An O atom (bonded to 2 In, 1 Ga and 1 Zn; 2.96 Å from the defect) at interstitial H (charge -1; as H on metal; nearest metals In at 1.9 Å, In at 2.3 Å, Ga at 3.2 Å, In at 3.2 Å and In at 3.3 Å) in amorphous InGaZnO₄ with a low mass density of 5.53 g cm⁻³ was studied in HSE06 on r2SCAN geometries (remark: such values missed their lab check; a learned potential made the glass; usually not the lowest form at this charge), where its ¹⁷O C_Q equals -2.25 MHz. An O atom (bonded to 2 In and 2 Zn at 1.99 to 2.19 Å) in amorphous In-Ga-Zn oxide (In:Ga:Zn = 5:1:6) (defect-free, quenched sample 4) was studied in r2SCAN with semicore states (remark: such values missed their lab check; a learned potential made the glass), where its ¹⁷O C_Q equals 2.95 MHz. Within DFT-r2SCAN, an O atom (bonded to 1 In, 1 Ga and 2 Zn; 2.50 Å from the defect) at an O vacancy holding two H (charge 0; as two H on metals; the missing O was bonded to 1 In and 3 Zn; nearest metals Zn at 1.8 Å, In at 2.1 Å, Zn at 2.1 Å, Zn at 2.6 Å and Zn at 3.5 Å) in amorphous In-Ga-Zn oxide (In:Ga:Zn = 1:1:2) (remark: such values missed their lab check; a learned potential made the glass) is found to have a ¹⁷O C_Q of 4.28 MHz and an EFG asymmetry parameter η of 0.29. An O atom (bonded to 1 In, 1 Ga and 1 Zn; 2.93 Å from the defect) at interstitial H (charge -1; as H on metal; nearest metals Ga at 1.8 Å, In at 2.0 Å, Zn at 2.5 Å, In at 3.1 Å and Ga at 3.2 Å) in amorphous oxide with a metal composition of In:Ga:Zn = 2:1:1 was studied in HSE06 on r2SCAN geometries (remark: such values missed their lab check; a learned potential made the glass; usually not the lowest form at this charge; the sign means little, as η is near 1), where its ¹⁷O C_Q equals 4.51 MHz. Within LAK on r2SCAN geometries, an O atom (bonded to 2 Ga and 1 Zn; 3.91 Å from the defect) at an O vacancy holding one H (charge -1; as H on metal; the missing O was bonded to 1 In and 2 Ga; nearest metals Ga at 1.4 Å, In at 1.9 Å, Ga at 2.1 Å, In at 3.4 Å and Ga at 3.5 Å) in amorphous oxide with a metal composition of In:Ga:Zn = 1:4:1 (remark: such values missed their lab check; a learned potential made the glass; metals trap two of the electrons, and in HSE06 such forms are almost never as stable as charge +1) is found to have a ¹⁷O C_Q of 4.23 MHz. Within DFT-r2SCAN, an O atom (bonded to 2 In and 1 Ga at 1.85 to 2.22 Å) in amorphous oxide with a metal composition of In:Ga:Zn = 1:3:2 (defect-free, melt-quenched sample 1) (remark: such values missed their lab check; a learned potential made the glass) is found to have a ¹⁷O C_Q of 5.20 MHz and an EFG asymmetry parameter η of 0.29.